Computed values

formula  symmetry  method  magnetic moment [μ_B/atom]
SrZnSbF  P4/nmm  r2SCAN+rVV10  0.00
Na₂InGaTe₄  I-4, No. 82  r2SCAN+rVV10  0.00
cesium tetrabromoaluminate (CsAlBr₄)  Pnma, No. 62  r2SCAN+rVV10  0.00
Mo₃NiB₃  Cmcm, No. 63  DFT-LDA  0.00
FeZrTe  F-43m  r2SCAN meta-GGA  0.00
Ag₂CdGeS₄  Pmn2₁, No. 31  r2SCAN+rVV10  0.00
LuTaW₄  F-43m, No. 216  r2SCAN meta-GGA  0.00
Ba₃N₂H₄  R-3m, No. 166  r2SCAN+rVV10  0.00
rubidium hexafluoronickelate(IV) (Rb₂NiF₆)  Fm-3m, No. 225  r2SCAN meta-GGA  0.00
RbCuZrTe₃  Cmc2₁, No. 36  HSE06 hybrid DFT  0.00
PbMgF6  R-3  r2SCAN+rVV10  0.00
LiCdVO4  Cmcm  r2SCAN meta-GGA  0.00